Calculated properties

Q: What does DFT (LDA) give for CaZrIr₂ intermetallic (space group P4/mmm) (-4.5% biaxial strain in (001), no Poisson relaxation) (remark: doubtful)?
A: The mean Fermi velocity is 7.011 10⁵ m/s.

Task: estimate the WC result for Ag3Sn (space group Pmm2) (remark: doubtful).
Answer: mean Fermi velocity 9.504 10⁵ m/s

Task: estimate the r2SCAN+rVV10 result for CaZrCu₂ intermetallic (space group P4/mmm) (in the CaZrIr₂ lattice) (remark: doubtful).
Answer: mean Fermi velocity 3.402 10⁵ m/s

Q: What does SG4 give for V₂MoIr intermetallic (space group Fm-3m) (remark: doubtful)?
A: The mean Fermi velocity is 3.022 10⁵ m/s.

Q: What does DFT-HSE06 give for ZrGa₂ intermetallic (space group P6/mmm) ([0001], [11-20] shear strain component = +1.5%) (remark: doubtful)?
A: The mean Fermi velocity is 5.590 10⁵ m/s.

Q: What does DFT-HSE06 give for ZrZnSb2 (space group Amm2) (remark: doubtful)?
A: The mean Fermi velocity is 6.112 10⁵ m/s.

Task: estimate the optB88-vdW result for TiCuZnIn intermetallic (space group F-43m).
Answer: mean Fermi velocity 2.771 10⁵ m/s

Task: estimate the v2-sregTM result for Nb2CrFe (space group Fm-3m) (remark: doubtful).
Answer: mean Fermi velocity 2.959 10⁵ m/s

Task: estimate the WC result for CaZnLaAg intermetallic (space group P4mm) (remark: doubtful).
Answer: mean Fermi velocity 3.217 10⁵ m/s

Q: What does DFT-PBEsol give for VRh₂Pd intermetallic (space group P4/mmm)?
A: The mean Fermi velocity is 2.954 10⁵ m/s, the shear modulus (Hill average) is 138.7 GPa, the Young's modulus (Hill average) is 354.3 GPa, the elastic constant C11 is 399.8 GPa, the elastic constant C12 is 191.5 GPa and the elastic constant C13 is 200.2 GPa.

Task: estimate the WC result for Ba₂SrNa intermetallic (space group F-43m) (in the Ba₂SrCa lattice) (remark: doubtful).
Answer: mean Fermi velocity 2.366 10⁵ m/s

Task: estimate the SG4 result for Sr₂AgZn intermetallic (space group P4/mmm) (remark: doubtful).
Answer: mean Fermi velocity 4.401 10⁵ m/s